Simulation summary

Mg4Sc5Au (P4/mmm, No. 123), neutral Mg-site vacancy (8-fold site), 40-site supercell, all Δμ = 0 relative to the elemental phases; hybrid DFT (HSE06) (remark: doubtful: it includes the strain energy of another functional's geometry); defect formation energy: 2.0 eV
TaPd6Al (P4/mmm), neutral Ta-on-Al antisite, 32-atom cell, from the pure elements; MACE-MPA-0 (machine-learned potential); defect formation energy: 1.2 eV
ordered AlAs0.8Sb0.2 (Cm, No. 8), neutral As-site vacancy (site 4 of 4), 50-site supercell, all Δμ = 0 relative to the elemental phases; PET-OMat-S (machine-learned potential); defect formation energy: 3.7 eV
Mo3Ni2N (P4132, No. 213), neutral interstitial C, 24-site supercell, all Δμ = 0 relative to the elemental phases; BEEF-vdW (remark: doubtful: it includes the strain energy of another functional's geometry); defect formation energy: 2.3 eV
MgZr3Rh4 (R-3m, No. 166), neutral Mg-on-Rh antisite defect (14-fold site), 32-site supercell, all Δμ = 0 relative to the elemental phases; r2SCAN+SOC (remark: doubtful: it includes the strain energy of another functional's geometry); defect formation energy: 1.7 eV
Fe3Co (I4/mmm), neutral Fe vacancy (site 2 of 3), 32-atom cell, Fe-rich; DFT (r2SCAN); defect formation energy: 2.5 eV
ordered Hf1.5Zr0.5CN (C2/m, No. 12), neutral C-site vacancy, 32-site supercell, all Δμ = 0 relative to the elemental phases; hybrid DFT (HSE06) (remark: doubtful: it includes the strain energy of another functional's geometry); defect formation energy: 1.9 eV
Pd14SnSb (P4/mmm, No. 123), neutral Sn-on-Pd antisite defect (site 4 of 5), 32-site supercell, all Δμ = 0 relative to the elemental phases; SOGGA11; defect formation energy: -2.2 eV
Ti2MoRu (P4/mmm, No. 123), neutral Ti-site vacancy, 32-site supercell, all Δμ = 0 relative to the elemental phases; r2SCAN+rVV10; defect formation energy: 4.0 eV
Ti2NbAl9 (Immm, No. 71), neutral interstitial N, 36-site supercell, all Δμ = 0 relative to the elemental phases; mBEEF (remark: doubtful: it includes the strain energy of another functional's geometry); defect formation energy: -0.7 eV
Sr2In2Al (C2/m), neutral Al interstitial, 30-atom cell, from the pure elements; DFT (r2SCAN); defect formation energy: 1.1 eV
MgVF6 (R-3), neutral V-on-Mg antisite, 32-atom cell, from the pure elements; DFT (r2SCAN) (remark: doubtful: the run may have ended in a false, metastable or unconverged electronic or spin state); defect formation energy: 0.4 eV
Sr2TaO4 (I4/mmm), neutral O vacancy (next to 2 Ta), 35-atom cell, from the pure elements; MACE-MPA-0 (machine-learned potential); defect formation energy: 4.7 eV
Ti4IrRh (P4/mmm, No. 123), neutral Ti-site vacancy (next to 1 Ir, 4 Rh and 9 Ti), 24-site supercell, all Δμ = 0 relative to the elemental phases; DFT (PBEsol); defect formation energy: 3.4 eV
Mg2Ge3O8 (P63mc, No. 186), neutral O-site vacancy (next to 3 Ge and 1 Mg), 26-site supercell, all Δμ = 0 relative to the elemental phases; DFT (PBEsol); defect formation energy: 5.3 eV
BaAuCu (P-6m2), neutral Au-on-Cu antisite, 24-atom cell, from the pure elements; r2SCAN+SOC; defect formation energy: -1.0 eV
Ga4N3P (I-42m), neutral P-on-N antisite (site 2 of 2), 32-atom cell, from the pure elements; hybrid DFT (HSE06) (remark: doubtful: it includes the strain energy of another functional's geometry); defect formation energy: 1.6 eV
TiWRh3Co3 (P-4m2, No. 115), neutral W-on-Co antisite defect (next to 2 Co, 6 Rh, 2 Ti and 2 W), 32-site supercell, all Δμ = 0 relative to the elemental phases; hybrid DFT (HSE06) (remark: doubtful: it includes the strain energy of another functional's geometry); defect formation energy: 0.4 eV
Hf4Mn (I4/m, No. 87), neutral interstitial C, supercell of 25 atoms, under hafnium-rich conditions; DFT (LDA) (remark: doubtful: it includes the strain energy of another functional's geometry); defect formation energy: -1.8 eV
Fe3GaSn2 (P6/mmm), neutral Sn vacancy, 36-atom cell, from the pure elements; DFT (r2SCAN) (remark: doubtful); defect formation energy: 1.9 eV
SrMg5 (P6/mmm, No. 191), neutral interstitial H, supercell of 72 atoms, under magnesium-rich conditions; hybrid DFT (HSE06) (remark: doubtful: it includes the strain energy of another functional's geometry); defect formation energy: -0.2 eV
TaRhNi2 (Amm2), neutral C interstitial, 32-atom cell, from the pure elements; N12 (remark: doubtful: it includes the strain energy of another functional's geometry); defect formation energy: 1.3 eV
HfVMo14 (Cmmm, No. 65), neutral Mo-site vacancy (site 2 of 6), 32-site supercell, all Δμ = 0 relative to the elemental phases; MACE-MPA-0 (machine-learned potential); defect formation energy: 3.4 eV
VTaC2 (P3, No. 143), neutral Ta-site vacancy (site 1 of 3), 36-site supercell, all Δμ = 0 relative to the elemental phases; PET-MAD-S 1.6 (machine-learned potential); defect formation energy: 8.0 eV